Calculated properties

Crystal, Symmetry, Case, Functional, Quadrupole coupling eQVzz/h of ²⁷Al [MHz], Net spin on the atom (in its Voronoi cell) [electrons]
wurtzite AlN, "P63mc, no. 186", "Ir(Al) defect, charge -2, spin 1, about C3v symmetry, nucleus: Al with 4 N at 1.84 to 1.92 Å, 2.76 Å from the atom with the most spin, mean of 3 alike", DD-PBE0 on HSE06 geometries, -4.70, 0.017
α-Al2O3, "R-3c, no. 167", "(F(O)–Ca(Al)) defect complex, charge +2, spin 1, about C1 symmetry, nucleus: Al with 6 O at 1.80 to 2.15 Å, 2.15 Å from the atom with the most spin", r2SCAN on HSE06 geometries, -6.91, -0.005